Calculated properties

crystal & symmetry & theory & remark & result & experiment \\
\hline
Na$_{4}$YNp$_{3}$Se$_{8}$ & R$\bar{3}$m, rhombohedral & r²SCAN+rVV10 & - & m$_{e}$* 0.48 m_0 & - \\
KLiPu$_{2}$Cl$_{8}$ & P2/m, monoclinic & r²SCAN+rVV10 & - & magnitude of the Pu spin magnetic moment with spin-orbit coupling 4.51 Bohr magnetons & - \\
Ta4Rh5Ga & Pmmm & DFT-r2SCAN & - & interband part of Im ε(ω) at a photon energy of 3 eV 18; interband part of Im ε(ω) at a photon energy of 5 eV 13 & - \\
YScPt$_{2}$Sb$_{2}$ & Pm, monoclinic & DFT-r2SCAN & - & DOS effective mass m$_{d}$* of the conduction band 2.5 m_0; N$_{c}$ at 300 K 1e+20 per cm³; energy separation between the two lowest conduction bands 0.00 eV; effective hole mass 0.30 m_0; valence band DOS mass 0.84 m_0; hole effective density of states (Nv) at 300 K 1.9e+19 per cm³ & - \\
Rb$_{3}$LiPu$_{2}$Se$_{6}$ & C2/m, monoclinic & r²SCAN+rVV10 & - & heat of formation -1.55 eV atom⁻¹ & - \\
La$_{2}$BiTe & R$\bar{3}$m, rhombohedral & r²SCAN+rVV10 & metallic, and in good metals electrons carry most of the heat & K/μ 1.87; speed of longitudinal sound waves 3.65 km/s; S-wave velocity V$_{S}$ 2.04 km/s; average elastic wave velocity v$_{m}$ 2.27 km/s; θ$_{Debye}$ 207 K; κ$_{L}$,min 0.40 W/(m K) & - \\
Hf$_{3}$O & R$\bar{3}$c, rhombohedral & DFT-r2SCAN & - & O quadrupolar coupling magnitude 0.101 MHz; maximum oxygen nuclear quadrupole resonance (NQR) frequency 0.030 MHz & - \\
SrHPO$_{3}$·H$_{2}$O & P2$_{1}$/c, monoclinic & r²SCAN + SOC & - & band gap E$_{g}$ including spin-orbit coupling (r2SCAN) 6.54 eV & - \\
C$_{8}$H$_{16}$O$_{4}$ & I4, tetragonal & r²SCAN+rVV10 shifted to the HSE06 gap & - & RI (long-wavelength limit) 1.56; ε$_{∞}$ 2.43; index of refraction at 589 nm 1.57; optical anisotropy Δn in the long-wavelength limit 0.020; birefringence value (Δn) at λ = 589 nm 0.020; Abbe number 81 & - \\
NiBi$_{3}$ & Im$\bar{3}$, cubic & r²SCAN+rVV10 & - & unscreened free-carrier plasma energy ħω_p 3.85 eV; lowest volume plasmon energy E$_{p}$ 14.98 eV; localised surface plasmon Q factor (−ε$_{1}$/ε$_{2}$) for 633 nm light 0.32; absorptance averaged over the solar spectrum in the opaque limit 34 %; visible light transmittance of a 10 nm film 20 %; average imaginary part of the interband relative permittivity (800–2500 nm) 54 & - \\
NiAs-type CoSb & P63/mmc & DFT-r2SCAN & - & elastic modulus c$_{11}$ 190 GPa; elastic modulus c$_{12}$ 64.6 GPa; elastic modulus c$_{13}$ 72.6 GPa; elastic modulus c$_{33}$ 224 GPa; elastic modulus c$_{44}$ 95.5 GPa & - \\
Ni$_{8}$PdP$_{2}$ & P$\bar{1}$, triclinic & DFT-r2SCAN & - & ρλ along the worst axis 17.8 ×10⁻¹⁶ Ω m² & - \\
TiS$_{2}$ (titanium disulfide) & I4/m, tetragonal & DFT-r2SCAN & - & energy above the ground-state hull 55 meV/atom; cohesive energy (E$_{coh}$) 4.97 eV atom⁻¹; mass density 2.75 g cm⁻³ & TiS2 (C6, P-3m1): density = 3.27 g/cm³; TiS2 (CdI2 type, P-3m1): cohesive energy = 326.2 kcal/mol \\
Nb5GaGe2 & I4/mcm & DFT-r2SCAN & - & ρλ along the worst axis 23.0 ×10⁻¹⁶ Ω m² & - \\
NiSeS & P3m1, trigonal & r²SCAN+rVV10 & - & heat of formation -0.34 eV atom⁻¹ & - \\
FeNiRhGa & F$\bar{4}$3m, cubic & r²SCAN + SOC & - & Fe orbital magnetic moment (spin quantization axis along a) 0.046 Bohr magnetons; Ni orbital magnetic moment (spin quantization axis along a) 0.037 Bohr magnetons; Rh orbital magnetic moment (spin quantization axis along a) 0.025 Bohr magnetons & - \\
TiPd$_{2}$In$_{2}$ & Pmmn, orthorhombic & DFT-r2SCAN & - & average Bader volume of Ti 11.5 Å³; average Bader volume of Pd 21.3 Å³; average Bader volume of In 20.6 Å³ & - \\
MgPd$_{7}$As$_{2}$ & I4/mmm, tetragonal & DFT-r2SCAN & - & N_4d(E$_{F}$) of Pd in states/(eV·Pd atom) 0.21; N_4s(E$_{F}$) of As in states/(eV·As atom) 0.049; N_4p(E$_{F}$) of As in states/(eV·As atom) 0.37 & - \\
CaAgAlF6 & P-31c & DFT-HSE06 & - & calculated direct gap E$_{g}$^dir 5.19 eV; calculated band gap including spin-orbit coupling 5.10 eV & - \\
Cu$_{6}$ZnO$_{8}$ & Fm$\bar{3}$m, cubic & DFT-r2SCAN & - & ε′(633 nm) 4.1; imaginary part of the dielectric function at 633 nm 5.8 & - \\
Ba$_{8}$Sr$_{2}$In & P$\bar{1}$, triclinic & DFT-r2SCAN & - & barium 5p occupation number per atom 6.0; occupied Ba 5p band center relative to the Fermi level -14.66 eV; indium 5s occupation number per atom 1.7; occupied In 5s band center relative to the Fermi level -4.91 eV; indium 5p occupation number per atom 3.5; occupied In 5p band center relative to the Fermi level -0.81 eV & - \\
Rb3NdHo2Te6 & C2/m & DFT-HSE06 & 4f levels left out & calculated bandgap 1.93 eV & - \\
anti-ReO3-type sodium nitride & - & r²SCAN+rVV10 & - & absorptance averaged over the solar spectrum in the opaque limit 75 %; visible light transmittance of a 10 nm film 69 %; average imaginary part of the interband relative permittivity (800–2500 nm) 6.0 & - \\
LaMg$_{6}$Ag$_{4}$ & P$\bar{6}$m2, hexagonal & DFT-r2SCAN & - & average Bader volume of La 27.3 Å³; average Bader volume of Mg 8.2 Å³; average Bader volume of Ag 40.2 Å³ & - \\